Calculated properties

| formula | space group | case | theory | remark | result |
|---|---|---|---|---|---|
| diamond cubic Si | Fd-3m | Zn on Si's site next to interstitial F, charge +1, spin 1, about Cs symmetry, nucleus: Si with 4 Si at 2.34 to 2.36 Å, 6.81 Å from the atom with the most spin, mean of 2 alike | PBEsol on HSE06 geometries | the ground state is unsure; not fully relaxed; sensitive to the k-mesh | atomic spin population (Voronoi partitioning) 0.030 electrons |
| non-crystalline In–Ga–Zn oxide with [In]:[Ga]:[Zn] = 1:1:2 | - | In atom (neighbours O at 2.04, 2.12, 2.13, 2.30, 2.36 and 2.38 Å; nearest metal Zn at 2.99 Å; 3.72 Å from the defect) at an O vacancy (charge +1; the missing O was bonded to 1 In and 3 Zn; nearest metals Zn at 1.9 Å, In at 1.9 Å, Zn at 2.3 Å, Zn at 2.5 Å and Zn at 3.5 Å) | LAK on r2SCAN geometries | a learned potential made the glass; this form is never the stable one in HSE06 | s-projected atomic spin population (PAW sphere) 0.000 electrons; l = 1 projected spin population in the atom's PAW augmentation sphere 0.000 electrons; spin-up minus spin-down d occupation in the atom's PAW sphere 0.001 electrons |
| amorphous phase of InGaZnO$_4$ (3 K/ps quench) | - | O atom (bonded to 3 In and 1 Ga; 3.06 Å from the defect) at an O vacancy (charge +2; the missing O was bonded to 2 In and 1 Zn; nearest metals In at 2.2 Å, Zn at 2.5 Å, Ga at 2.9 Å, In at 3.4 Å and Zn at 3.5 Å) | r²SCAN | not checked against measurements; a learned potential made the glass; without the cell's charged background, about 0.2 eV higher per unit of positive charge; with the core hole its sign may differ | initial-state O 1s binding energy relative to the average for oxygen in the defect-free film 0.53 eV; initial-state O 1s core-level binding energy shift relative to the same atom in the defect-free structure 0.28 eV |
| SiH$_2$* -> SiH* + H* on IrSi(011) with Si termination, in the b < a < c setting | - | - | harmonic transition-state theory on RPBE//rev-vdW-DF2 | no saddle, as the path falls straight to the products | base-10 logarithm of the forward reaction rate constant in s⁻¹ at 200 °C 8.3; base-10 logarithm of the forward reaction rate constant in s⁻¹ at 300 °C 9.1; base-10 logarithm of the forward reaction rate constant in s⁻¹ at 400 °C 9.6; 300 °C reverse rate constant per site at unit coverages, log10(k/s⁻¹) 8.2 |
| clean monoclinic HfO$_2$(001) surface | - | C atom (bonded to 2 H, O and C) of intact adsorbed EtOH, coverage 0.95 per nm² | PBEsol ΔSCF on r2SCAN+rVV10 geometries | not checked against measurements; the surface is metastable, as it has a lower form; at best metastable, as a reacted form is lower | core-level C 1s binding-energy shift (relative to C bonded to 2 H, O and C in gaseous EtOH) 0.15 eV |
| Sn_5 cluster on the clean MgO(100) surface | - | lowest flat-lying form | r2SCAN+rVV10 | the flat form isn't level | shortest intracluster Sn–Sn distance 2.70 Å; shortest interatomic distance to O in the surface 2.32 Å; q$_B$(cluster) -0.25 e; Hirshfeld net spin population N↑ − N↓ of the cluster 0.0 μ_B; E$_{adh}$ (vs. isolated cluster at its as-adsorbed geometry, positive if bound) 2.73 eV |
| F in place of one Cu atom 3.5 Å below the Al-terminated θ-CuAl2(001) surface | - | F relaxes off the site | rev-vdW-DF2 | - | F height above the topmost atoms of the clean surface -3.38 Å; off-site displacement of F 1.47 Å; r(F–nearest Al) 1.83 Å; QTAIM charge of F -1.03 e; maximum displacement of the host atoms 0.35 Å |
| H$_2$SO$_4$-facilitated splitting of the Si–N linkage of Si(NHSiH$_3$)$_3$-NH$_2$ (a molecular model of silicon nitride) by water in aqueous media | - | 3 further explicit waters, etchant at 1 mol/L, its parts already together, associative path | ωB97M-V/SMD//B3LYP-D4 | this method missed its lab check | relative Gibbs energy of the pre-reactive complex (25 °C, separated reactants as zero) -25.2 kJ mol⁻¹; relative Gibbs energy of TS1 (Si-O formation, 25 °C, separated reactants taken as zero) 9.6 kJ mol⁻¹; ΔG of the first intermediate (adduct) vs. separated reactants at 25 °C -2.8 kJ mol⁻¹; TS2 free energy referenced to the free reactants (H-transfer step, T = 25 °C) 9.0 kJ mol⁻¹; G$_{rel}$ of intermediate 2 (adduct, 25 °C, reference: reactants at infinite separation) -1.7 kJ mol⁻¹; relative free energy ΔG of the adduct INT3 at 25 °C with the separated reactants as reference -42.6 kJ mol⁻¹ |
| the reaction Ru(C6H6)(chd)* → Ru(cyclo[CCHCHCHCHCH])(chd)* + H* on Ru(0001) precovered with 1.3 chd per nm² | - | 1.59 nm² cell, chd: 1,3-cyclohexadiene | RPBE//rev-vdW-DF2 | the search may have missed a lower arrangement of the layer; the reactant is unbound in this method, so this means little | energy barrier for the surface reaction from the adsorbed initial state 0.35 eV |
| aqueous-phase reaction of H$_3$PO$_4$ with SiH(OH)$_2$–OSiH$_3$ (hydrogen silsesquioxane cluster model) that breaks the Si–O bond | - | 3 further explicit waters, etchant at 1 mol/L, an alternative to the lowest path found, associative path | ωB97M-V/SMD//B3LYP-D4 | this method missed its lab check | free energy of activation ΔG$_{act}$ (25 °C, max. rise from reactants or any prior minimum) 74.9 kJ mol⁻¹ |
| a-Si$_3$N$_4$ with 4.3 NH$_2$/nm² and 4.3 NH/nm² | - | reaction N-H* + Ru(tmm)(CO)3 → N-Ru(CO)3(tmm·H)* (Ru(tmm)(CO)3 = tricarbonyl(trimethylenemethane)ruthenium) at a full inhibitor layer of CF3COOH (bound by CF3COOH + NH2* → C2O2F3* + NH3; 3.4 per nm²), less one molecule per cell,, 1.16 nm² cell | ωB97M-V//r2SCAN+rVV10 | not checked against measurements; from a constrained structure, not a true saddle; its edge-sharing tetrahedra may be unusually reactive; one patch of a glass that a learned potential made; the slab has a lower form; the true top may be higher | transition-state level, with the zero of energy at the separated reactants 0.45 eV; activation energy from the adsorbed state 1.24 eV; shift of the transition-state energy by the inhibitor, inhibited less uninhibited surface, each at its best site -0.10 eV |
| RuO$_2$F$_2$ → RuO$_2$F + F (gas phase) | - | - | ωB97M-V//ωB97X-D3(BJ) | not checked against measurements | BDE at 0 K 3.06 eV |
| fcc iridium | Fm-3m | substitutional Co (CoIr) | GGA-PBEsol | this method missed its lab check | ΔE$_f$ at a hydrostatic volume change ΔV/V$_0$ = -1.5% -121 meV; ΔE$_f$ at a hydrostatic volume change ΔV/V$_0$ = +1.5% 108 meV; ΔE$_f$ at -1% strain under uniaxial stress along [100] -37 meV; ΔE$_f$ at +1% strain under uniaxial stress along [100] 29 meV |
| otherwise clean GaN(10-10) | - | reaction OH* → O* + H* (decomposition of an adsorbed fragment; the group's H moves to a surface N atom that is three or more bonds from its site, and its O atom bonds to a surface Ga atom that is two bonds from its site) at two bonded surface atoms (Ga-OH and N-H), 1.32 nm² cell | transition-state theory on RPBE//r2SCAN+rVV10 | r2SCAN+rVV10 missed its lab check on barriers | log10 of the rate constant in s⁻¹ at 700 °C 5.5; log10 of the rate constant in s⁻¹ at 900 °C 6.6; log10 of the rate constant in s⁻¹ at 1100 °C 7.4 |
| pseudomorphic Pd on Mo(100) | - | - | RPBE | the same calculation in r2SCAN+rVV10 missed its lab check on wetting; this method wrongly makes the bulk metal magnetic | formation energy per atom of monolayer 1 relative to the unstrained bulk metal (negative = wetting) -0.88 eV; formation energy per atom of monolayer 2 relative to the unstrained bulk metal -0.13 eV; formation energy per atom of monolayer 3 relative to the unstrained bulk metal 0.18 eV; first-monolayer wetting energy per unit area relative to the bulk metal (negative = wetting) -1.39 J/m^2 |
| amorphous WO$_3$ with an OH density of 4.1 nm⁻², as a model of native W oxide | - | dimethylbis(methylcyclopentadienyl)hafnium adsorbed, 1.46 nm² cell | transition-state theory on optB88-vdW//r2SCAN+rVV10 | not checked against measurements; one patch of a glass that a learned potential made | Arrhenius activation energy of molecular desorption at 250 °C 1.06 eV; log10[k$_{des}$,mol (s⁻¹)] at 150 °C 5.0; log10[k$_{des}$,mol (s⁻¹)] at 250 °C 7.5; log10[k$_{des}$,mol (s⁻¹)] at 350 °C 9.1; log10[k$_{des}$,mol (s⁻¹)] at 450 °C 10.3 |
| gallium zinc oxide (amorphous, 1 Ga per 5 Zn) | - | O vacancy (charge +1; the missing O was bonded to 5 Zn; nearest metals Zn at 2.2 Å, Zn at 2.2 Å, Zn at 2.3 Å, Zn at 2.4 Å and Zn at 2.7 Å) | LAK on r2SCAN geometries | not checked against measurements; a learned potential made the glass; it may ionize in a larger cell; this form is never the stable one in HSE06 | standard deviation of the full EPR spectrum due to In, Ga and H hyperfine splittings 2.2 mT; rms EPR linewidth ΔB$_{rms}$ (whole pattern, In, Ga and H hyperfine structure, top-contributing nucleus left out) 1.2 mT; participation ratio P of the spin distribution (~150-atom cell, whole cell = 1) 0.083 |
| unsupported 8-cation-layer Hf$_{0.5}$Zr$_{0.5}$O$_2$ (-101) slab cleaved from the monoclinic P21/c phase | - | Hf and Zr in alternate planes, with 1 NH3 taken up on each face per 35 Å² cell | r2SCAN+rVV10 | not checked against measurements | avg. M–NH$_3$ bond length (surface NH$_3$, bound to 1 cation) 2.35 Å; mean Bader charge of surface μ_1-NH$_3$ 0.08 e; mean surface M–(μ_2-O) bond distance 2.05 Å; mean QTAIM charge of surface O with 2 nearest-neighbour cations -1.30 e; mean surface M–(μ_3-O) bond distance 2.12 Å; mean QTAIM charge of surface O with 3 nearest-neighbour cations -1.32 e |
| zincblende Ga$_{0.75}$Sc$_{0.25}$N with 25% Al cation substitution | - | stress-free, one quasi-random Ga24Sc12Al12N48 cell | GGA-PBEsol | the same calculation in HSE06 missed its lab check | calculated bandgap (counting any defect levels) 2.7 eV |
| single titanium adatom on suspended monolayer PtS$_2$ (1T polytype) without defects | - | - | r2SCAN+rVV10 | this method missed its lab check | adsorption energy at the most stable site, relative to the isolated atom (positive = bound) 6.09 eV; ΔE at the most stable site vs. bulk Ti -1.21 eV |
| zincblende gallium(III) arsenide | F-43m | substitutional Li impurity at the Ga site (LiGa), charge -2, no free-carrier scattering, 1e20 defects/cm³ | r2SCAN + T-matrix and Boltzmann transport | this method missed its lab check on dopants that give free carriers; the defect's scattering is probably a little low; the change in the bonds probably reaches beyond the atoms calculated | drop in κ$_{lat}$ at T = 300 K 43 %; Δ(1/κ) at 300 K 18 m K/kW |
| the gas-phase dissociative ionization e⁻ + TiHF3 → TiHF2⁺ + F + 2 e⁻ | - | - | CCSD(T)//ωB97X-D3(BJ) | not checked against measurements | 0 K thermochemical limit for the reaction 14.99 eV |
| zincblende silicon carbide | - | Ta interstitial (Ta$_{\mathrm{i}}$), charge +3 | HSE06 | from a small supercell, whose images affect the defect strongly; rough, as a distortion around the defect is nearly unstable | spring constant for stretching between tantalum and the closest carbon atom 30.1 eV/Å²; spring constant along the Ta–Si axis for each of the 2 nearest Si atoms 22.6 eV/Å²; radial force constant k$_r$ between Ta and each of the 2nd to 5th closest neighbouring C atoms 7.0 eV/Å²; radial force constant per pair for the 3rd to 4th shortest Ta–Si distances 10.9 eV/Å² |
| BPSG dielectric containing three boron and two phosphorus atoms per 14 silicon atoms (represented by Si$_{28}$B$_6$P$_4$O$_{75}$) | - | reaction P=O + H2O → P(OH)-OH of one molecule with one P=O bond, at one 1.45 Å bond picked for a low transition state, with the attacked P bonded to 4 O, and the double bond's O to 1 P, with the molecule beside it, before it reacts | r2SCAN+rVV10 | the glass is a bond-switching model; other bonds change too | distance from the attacked P to the double bond's O 1.47 Å; P–O distance (attacked atom to the molecule's O) 3.02 Å; O(molecule)–H(transferred) distance 1.02 Å; distance from the double bond's O to the transferred H 1.50 Å |
| gaseous ZnH(vinyl)⁺ | - | doublet, cation of: hydrido(vinyl)zinc | ωB97X-D3(BJ) | - | charge on the Zn atom from Hirshfeld population analysis (HPA) 0.62 e; charge from Hirshfeld population analysis on the lone H bound to the central Zn -0.07 e; Hirshfeld group charge q(CH=CH₂) 0.45 e; Hirshfeld spin population on the Zn atom 0.08; net Hirshfeld spin population at the lone H ligand of the central Zn 0.03; sum of Hirshfeld atomic spin populations over the vinyl ligand 0.89 |
| non-crystalline In–Ga–Zn oxide with [In]:[Ga]:[Zn] = 1:2:1 | - | O atom (bonded to 3 In and 1 Ga; 3.75 Å from the defect) at interstitial H (charge -1; as a hydroxyl; nearest metals Zn at 2.5 Å, Zn at 2.5 Å, Zn at 2.5 Å, Ga at 3.2 Å and Ga at 3.2 Å) | LAK on r2SCAN geometries | such values missed their lab check; a learned potential made the glass; metals trap two of the electrons, and in HSE06 such forms are almost never as stable as charge +1; includes a lasting rearrangement of the glass | C_Q(¹⁷O) -3.15 MHz |
| dissociative ionization of gaseous Rh(NH$_2$)$_3$ to Rh(NH$_2$)$_2$⁺ + NH$_2$ + 2e⁻ by electron impact | - | - | CCSD(T)//ωB97X-D3(BJ) | not checked against measurements; a ground state's spin is unsure | 0 K thermochemical limit for the reaction 10.76 eV |
| TiO$_2$(101) (anatase, clean surface) | - | ordered monolayer of the amine C10H6F17N (R-NH2 → RNH2*, R = 1H,1H,2H,2H-perfluorodecyl), 2.58 molecules per nm², 1 per cell | rev-vdW-DF2 | this kind of calculation missed its lab check; such changes were mostly too negative | ΔWF upon coating (vacuum-level offset, band bending not included) -1.25 eV |
| a-SiO$_2$ with 4.1 surface OH sites per nm² | - | band of the Si-O stretch of OH bonded to Si (the 2nd highest in wavenumber of 3 such; one mode per cell) at the reacting site after the step O-SiHCl2* + H2O → O-SiHCl(OH)* + HCl (earlier: SiHCl3 binds at O-H and loses Cl as HCl), 1.5 nm² cell | rev-vdW-DF2 | one small patch, and a learned potential made the glass; the product may have lower forms | average bond length for the stretching mode 1.623 Å |
| isolated neutral As–Au atom pair | - | lowest electronic state found, classical scattering by the repulsive part of the potential, by centre-of-mass energy | scalar-relativistic ωB97M-V | not checked against measurements | σ$_{MT}$(E = 100 eV) 4.80 Å²; σ$_{MT}$(E = 300 eV) 3.17 Å²; σ$_{MT}$(E = 1000 eV) 1.80 Å²; σ$_{MT}$(E = 3000 eV) 0.994 Å² |
| O-vacancy defect in a-In-Ga-Zn-O of metal composition In:Ga:Zn = 1:1:4 (atomic) | - | 156-atom sample no. 2 | HISS | a learned potential made the glass; not checked against measurements; corrected for the glass's own relaxation | depth of the thermodynamic transition level ε(+2/0) below the CBM, using the most stable site for each charge -0.19 eV |
| non-crystalline In–Ga–Zn oxide with [In]:[Ga]:[Zn] = 2:1:1 | - | O atom (bonded to 1 In, 1 Ga and 1 Zn; 2.80 Å from the defect) at an O vacancy (charge +2; the missing O was bonded to 4 In; nearest metals In at 2.1 Å, In at 2.5 Å, In at 2.6 Å, In at 2.7 Å and Zn at 3.6 Å) | r²SCAN | not checked against measurements; a learned potential made the glass; without the cell's charged background, about 0.2 eV higher per unit of positive charge; with the core hole its sign may differ | initial-state O 1s binding energy relative to the average for oxygen in the defect-free film -0.23 eV; initial-state O 1s core-level binding energy shift relative to the same atom in the defect-free structure 0.30 eV |